compound, symmetry, functional, V/N [Å3/atom]
Mg₃PbSe₄, P4̄3m, DFT (LDA), 28.1
ordered KBr₀.₅Cl₀.₅, P4/mmm, PET-OMAD-S (machine-learned potential), 32.9